DFT results

Q: What does r²SCAN give for Mg2GeSiAs4 (I-4)?
A: The formation energy per atom is -0.40 eV per atom.

Task: estimate the PBEsol result for ordered Sn0.5Si0.5O2 (Cmmm) (+2% [001] uniaxial strain) (remark: without LO-TO splitting).
Answer: maximum zone-center phonon frequency (no LO-TO splitting) 822 cm⁻¹